* CuSn2GaO4 (C2/m, no. 12): BEEF-vdW theoretical largest energy gap near the Fermi level 1.113 eV, theoretical electronic gap between occupied and empty levels 1.113 eV
* Ti2RhC (R-3m, no. 166), Vac_Rh×, simulation box of 28 atoms: r2SCAN-L average DOS within approximately ±0.4 eV of the Fermi level 0.674 states/eV per atom
* MgZnHg4Se6 (Cm): WC (remark: doubtful: it includes the strain energy of another functional's geometry) E_f -0.45 eV per atom
* NiAl2O4 (I41/amd, no. 141), In_Al, 1 out of 8: HSE06 total spin magnetic moment of the cell 8 μB, largest on-site spin moment 1.728 μB
* CsCuBr3 (C2221, no. 20), Ag_Cu, 1 out of 8: HSE06 a-axis lattice constant 7.866 angstrom, b 13.03 angstrom, unit cell dimension c 13.14 angstrom, mean distance between the dopant and its 4 nearest neighbours 2.637 angstrom, relative change in mean atomic volume 0.896 %
* SrZr2Pt2 (I4/mmm, no. 139): r2SCAN average DOS within approximately ±0.4 eV of the Fermi level 0.536 states/eV per atom
* ZnInGe (P-1, no. 2): r2SCAN (remark: doubtful: it relaxed to a cell whose proportions differ from the given one's by over 8%) average DOS within approximately ±0.4 eV of the Fermi level 0.356 states/eV per atom
* Sc2ZrAl5(100) slab (I4/mmm, no. 139), 6.1 Å thin film: r2SCAN+D3(BJ)-ATM+SOC average DOS within approximately ±0.2 eV of the Fermi level 0.621 states/eV per atom
* In2Ga2N3As (R3m, no. 160): PBEsol average DOS within approximately ±0.4 eV of the Fermi level 0.079 states/eV per atom
* ordered Hg0.375Zn0.625S0.625Se0.375 (P3m1, no. 156), Se_i×, 48-atom supercell, elemental reference states: r2SCAN E_form 1.09 eV
* Nb2MoSe6 (C2/m, no. 12): r2SCAN (remark: doubtful: it includes the strain energy of another functional's geometry) E_f -0.84 eV per atom
* Al6BAs7 (R3m, no. 160), Vac_As× (site 4 of 7), simulation box of 56 atoms: r2SCAN theoretical electronic gap between occupied and empty levels 0.000 eV
* Cu2SnCl6 (R-3, no. 148), sheet, number of layers: 1: rVV10 E_f -0.82 eV per atom
* Sb12P2Se14Te7 (R3, no. 146), dopants far apart: r2SCAN+D3(BJ) a-axis lattice constant 10.77 angstrom, unit cell dimension c 29.81 angstrom, shortest P···P pair distance d_min 5.465 angstrom
* Cu2HgSnS4 (I-42m, no. 121), Cd_Cu, 25% Cd substitution: PBEsol+D3 theoretical electronic gap between occupied and empty levels 0.000 eV
* YRhPdZn (F-43m): LDA (remark: doubtful: it includes the strain energy of another functional's geometry) E_f -0.67 eV per atom